| Compound | Space group | Theory | Result |
|---|---|---|---|
| Ba₂Ag₃SnBi₄ | P-4m2 | r²SCAN+rVV10 | n(Ba 5p) per atom summed over filled states 6.0; mean energy of the filled barium 5p states measured from the Fermi level -14.42 eV; n(Ag 4d) per atom summed over filled states 9.9; mean energy of the filled silver 4d states measured from the Fermi level -4.97 eV; n(Sn 5s) per atom summed over filled states 1.7; mean energy of the filled tin 5s states measured from the Fermi level -7.12 eV |
| YMgScSe4 | Imma | r²SCAN+rVV10 | EFG Vzz (Sc) -0.71 ×10²¹ V/m²; quadrupole asymmetry parameter for scandium 0.84; magnitude of CQ(Sc) 3.76 MHz; highest pure quadrupole resonance frequency of scandium 0.745 MHz |
| SrLaZn4 | P6/mmm | DFT (r2SCAN) | volume per atom 23.9 Å3/atom |
| Y8CoAu2 | C2/m | DFT (r2SCAN) | normalized volume derivative of the magnetic moment, (V/M)(dM/dV) 1.02; B 55.8 GPa |
| La₃GeN | Pm-3m | r²SCAN+rVV10 | shear modulus 44.5 GPa; Young's modulus E 113 GPa; Poisson's coefficient ν 0.26; density 6.67 g/cm3; B 79.2 GPa; A^U 0.37 |
| K₃Mn₂I₂Cl₅ | I4/mmm | r²SCAN+U+rVV10 | net magnetization 0.00 μB per atom |
| Sr2SnGe2 | P4/mbm | DFT (r2SCAN) | Sr 4d contribution to N(EF) in states per eV per Sr atom 0.26; Sn 5s contribution to N(EF) in states per eV per Sn atom 0.13; Sn 5p contribution to N(EF) in states per eV per Sn atom 0.29; Ge 4s contribution to N(EF) in states per eV per Ge atom 0.049; Ge 4p contribution to N(EF) in states per eV per Ge atom 0.51 |
| Sc3RuGa3Si2 | P-62m | DFT (r2SCAN) | absorption cross section per unit volume of a small sphere in water from 400 to 700 nm 9.2 μm²/μm³; absorption cross section per unit volume of a small sphere in water from 700 to 1350 nm 4.0 μm²/μm³ |